Computed values

crystal	system	theory	remark	result
amorphous Si3N4 with 4.3 NH2 and 4.3 NH per nm²	etch step (*N)SiF3 + HF(g) + H2O(g) → *NH + H2O(g) + SiF4(g) (HF breaking the last Si-N back bond, with H2O as the proton's relay; once the site has reacted with 2 HF), at the Si that starts bonded to F at 1.58, F at 1.58, F at 1.58 and N at 1.67 Å, whose 1.67 Å bond breaks, 1.16 nm² cell	r2SCAN+rVV10	its edge-sharing tetrahedra may be unusually reactive; one patch of a glass that a learned potential made; one site of one small amorphous model; the surface is metastable, as it has a lower form	highest occupied eigenvalue of the reacted slab, referenced to the vacuum level, with no gas-phase products present -4.44 eV; vacuum-referenced energy of the slab's lowest unoccupied state after reaction and desorption of any volatile product -0.76 eV; change in outward dipole moment per cell after the reaction step and removal of any gaseous product, relative to the surface before the step 0.45 e Å
sinoite (Si2N2O)	(v_Si–v_O) defect complex, lowest-energy configuration for each charge state	DFT-r2SCAN	the spin is unsure; the supercell may bias an open shell's anisotropy; not checked against measurements	slope of the defect formation energy versus biaxial strain in the (001) plane (tensile positive) for charge state 0 -10 meV/%; strain coefficient of the formation energy for uniaxial stress along [100], tension positive, charge state q = 0 19 meV/%
an intermediate of the gas-phase reaction Ru(C2H5)Cp(CO)2 + Si(NH2)(OSiH3)3 → Ru(NHSi(OSiH3)3)Cp(CO)2 + C2H6	singlet, in which the incoming O or N is bound to a CO's carbon; second reactant: a molecular model of an amino group on oxide; surface modeled: silicon oxynitride	ωB97X-D3(BJ)	-	interatomic distance R(Ru-C) for the bond cleaved during the reaction 4.09 angstrom; bond order (Mayer) of the Ru–C bond broken on going from reactants to products 0.03; interatomic distance R(H-N) for the bond cleaved during the reaction 2.96 angstrom; bond order (Mayer) of the H–N bond broken on going from reactants to products 0.00; Ru-N bond distance (bond that forms during the reaction) 2.15 angstrom; Ru–N Mayer BO (bond made in the reaction) 0.39
bare Rh(111)	surface Rh atom (bonded to 9 Rh, and to Co of the adsorbate; level with the adsorbate-free surface's top heavy atom; one of 3 alike) beside the adsorbed product of the step Co(C5H5)(CO)* → Co(C5H5)* + CO* (earlier: CoCp(CO)2 dissociates at its bond to CO), coverage 1.01 per nm²	RPBE ΔSCF on r2SCAN+rVV10 geometries	its lab check passed, but had no case like this; may be in another magnetic state; the product may have lower forms	Rh 3d5/2 core-level binding energy relative to EF (calibrated against one experimental peak) 306.95 eV; ΔBE(Rh 3d5/2) vs. the substrate peak -0.27 eV
gaseous Mo(CO)5(OH2)	name: aquapentacarbonylmolybdenum	binary-encounter-Bethe (BEB) theory on G0W0 levels//ωB97X-D3(BJ)	not checked against measurements	maximum total EI cross section 24.4 Å²; incident electron energy at maximum ionization cross section 85 eV
the reaction Cu(dmap)* + H* → Cu* + Hdmap* on Al/Cu-terminated η2-CuAl(001) (axes b < c < a)	Hdmap: 1-dimethylamino-2-propanol, dmap: 1-dimethylamino-2-propoxide	rev-vdW-DF2	this method missed its lab check; the saddle is only one stage's, and another may be higher; DFT didn't follow the whole path	activation energy relative to the separately adsorbed reactants 2.04 eV
Si–H oxidation in SiH(SiH3)2–H (Si model cluster) by HO2⁻(aq)	etchant conc. 1 M, multistep oxidation, 0 extra explicit H2O	LC-ωPBE-D3(BJ)/SMD//B3LYP-D4	this method missed its lab check; the change with temperature is unreliable; with so few waters the barrier may be far off	log10 of the per-bond transition state theory rate in s⁻¹ at 80 °C in 1 M etchant 0.2
hydrogenated amorphous silicon carbonitride (SiCN:H) with 21% H (modelled as Si46N32C26H28)	reaction Si-H + H2 → Si-H + H2 of one molecule with one Si-H bond, at one 1.49 Å bond picked as typical, with the attacked Si bonded to 1 H, 2 N and 1 C, and the leaving H to 1 Si, at the transition state	r2SCAN+rVV10	the glass is a bond-switching model; other bonds change too	imaginary normal-mode frequency with the remainder of the glass matrix immobilized 1318 1/cm; distance between the attacked Si and the leaving H 1.81 angstrom; separation between the Si under attack and the incoming molecule's attacking H 1.69 angstrom; H(attacking)–H(transferred) distance 1.13 angstrom; internuclear distance r between the leaving and transferred H atoms 0.99 angstrom